Computed values

| crystal | space group | theory | enthalpy of formation [eV per atom] |
|---|---|---|---|
| YTaN | Pmmn | r²SCAN | -1.25 |
| PtGaTaTe5 | P-3m1 | r2SCAN+rVV10 | -0.37 |
| In4SnTe3 | I4/mcm | r2SCAN+rVV10 | -0.22 |
| MnGa3O6 | Ibca | r2SCAN+U | -2.11 |